Computed values

GeLiPdSc (P-43m), (111) plane strained biaxially by -1.5%, remaining dimensions unchanged / PET-MAD-S 1.6 (machine-learned potential) / E(ε) − E(0): 4.960 meV per atom / average in-plane normal stress (+ tensile, − compressive): -3.351 GPa
BeCdSe3Zn (Imm2), -3.6% uniaxial deformation along [010], cell otherwise fixed / mBEEF / E(ε) − E(0): 11.36 meV per atom / axial stress under uniaxial loading (tensile positive): -4.447 GPa
chalcopyrite CuInSe2 (I-42d), +3.6% shear strain between [001] and [100] / PET-OMAD-S (machine-learned potential) / E(ε) − E(0): 2.988 meV per atom / shear component of the stress tensor: 1.087 GPa
Nb11Ta (Immm), (010) plane strained biaxially by +1%, remaining dimensions unchanged / MACE-MPA-0 (machine-learned potential) / E(ε) − E(0): 3.998 meV per atom / average in-plane normal stress (+ tensile, − compressive): 3.373 GPa